Within r2SCAN meta-GGA, substitutional selenium on the magnesium site (Se_Mg) in orthorhombic MgVO₃ [No. 63] (1 in every 8 substituted) is found to have a unit cell dimension a of 5.285 Å, a lattice parameter b of 10.14 Å, a lattice constant c of 5.189 Å, a ⟨dNN⟩ (dopant site, 5-fold coordination) of 2.550 Å and a lattice volume change on a per-atom basis of 0.263 %.
A neutral Ta vacancy (site 2 of 2) in Ta4VN5 [P-6m2] (40-atom cell, from the pure elements) was studied in HSE06 hybrid DFT (remark: doubtful: it includes the strain energy of another functional's geometry), where its energy of formation equals 4.2 eV.
Within MACE-MPA-0 (machine-learned potential), tetragonal RuNi₂Cu [No. 123] is found to have a min. optical phonon freq. at Γ (imag. as negative) of 122.6 1/cm.
Within r2SCAN meta-GGA, Y2Fe3Al [P63/mmc] is found to have a formation energy of -0.1 eV/atom.
monoclinic Pd₂AuAg₂In₂ [No. 12] was studied in MACE-MPA-0 (machine-learned potential), where its min. optical phonon freq. at Γ (imag. as negative) equals 45.13 1/cm.
Substitutional zinc on the silicon site (ZnSi) in ringwoodite (Mg₂SiO₄) (1 in every 8 substituted) was studied in r2SCAN meta-GGA, where its total magnetization of the cell equals 2 μB and its largest atomic spin magnetic moment equals 0.296 μB.
Bi substituting for Mo in A15 Mo3Al [Pm-3n] (8.33% Bi) was studied in HSE06 hybrid DFT, where its density of electronic states g(E) within roughly 0.4 eV on either side of the Fermi level equals 0.486 states/eV per atom.
The (110) surface of Mn2NiAl3 [P4/mmm] (7.8 Å film) was studied in MGGAC, where its density of electronic states g(E) within roughly 0.2 eV on either side of the Fermi level equals 0.551 states/eV per atom, its spin polarization ratio near the Fermi energy equals -35.29 % and its largest atomic spin magnetic moment equals 3.900 μB.
A neutral Cu-on-Pd antisite in MgPd2Cu [P4/mmm] (32-atom cell, from the pure elements) was studied in HSE06 hybrid DFT (remark: doubtful: it includes the strain energy of another functional's geometry), where its energy of formation equals 1.0 eV.
Li3CeBi2 [C2/m] was studied in r2SCAN meta-GGA, where its calculated energy gap equals 0.0 eV.
Within AM05, tetragonal Pd₄CuAl₃ [No. 123] is found to have a density of electronic states g(E) within roughly 0.4 eV on either side of the Fermi level of 0.329 states/eV per atom.
A 2D sheet of monoclinic TiSn₃S₈ [No. 10] (thickness of 2 layers) was studied in rev-vdW-DF2, where its valence band maximum below the vacuum level equals 6.6 eV.
Within rev-vdW-DF2, trigonal HfTi₂Se₆ [No. 163] is found to have a density of electronic states g(E) within roughly 0.4 eV on either side of the Fermi level of 0.353 states/eV per atom.
Substitutional boron on the silicon site (BSi) (next to 3 Ge and 1 Si) in monoclinic Sn₃Ge₅Si₄ [No. 6] (6.25% B substitution) was studied in HSE06 hybrid DFT, where its density of electronic states g(E) within roughly 0.4 eV on either side of the Fermi level equals 0.082 states/eV per atom.
cubic Ti₄P₃ [No. 220] was studied in rVV10, where its density of electronic states g(E) within roughly 0.4 eV on either side of the Fermi level equals 0.742 states/eV per atom.
tetragonal Sc₈Te₃S [No. 107] was studied in r2SCAN meta-GGA (remark: doubtful: the cell and its end members may not have kept one structure), where its mixing energy relative to Sc₂S and Sc₂Te in the P4/nmm structure equals 47.36 meV per atom.